First-principles data

Calculations on LaNiCuIn2 (space group P4/nmm, No. 129) with DFT-r2SCAN yield an imaginary dielectric function ε2 (interband only) at 0.5 eV of 59, an imaginary dielectric function ε2 (interband only) at 0.75 eV of 39, an imaginary dielectric function ε2 (interband only) at 1 eV of 32, an imaginary dielectric function ε2 (interband only) at 1.25 eV of 22, an imaginary dielectric function ε2 (interband only) at 1.5 eV of 16 and an imaginary dielectric function ε2 (interband only) at 2 eV of 13. With r2SCAN+rVV10, we obtain for La4SnSbTe2 (space group P2/m, No. 10) a bare Drude plasma energy of 3.03 eV, a lowest plasmon energy of 0.79 eV, a spectral width of the transmission window above the plasmon of 0.00 eV, a solar absorptivity of the opaque material of 65 %, a fraction of daylight transmitted by a 10-nm-thick film of 41 % and a width of the hyperbolic region of 0.00 eV. With DFT-r2SCAN, we obtain for Sr3Ag4Zn4 (space group Immm, No. 71) an imaginary dielectric function ε2 (interband only) at 3 eV of 3.4 and an imaginary dielectric function ε2 (interband only) at 5 eV of 2.8. Calculations on Ca2YScS4 (space group P2/m) with DFT-r2SCAN yield a CIELAB lightness L* of 47, a CIELAB a* of 29, a CIELAB yellow-blue coordinate b* of 30 and a C* value in CIELAB color space of 42.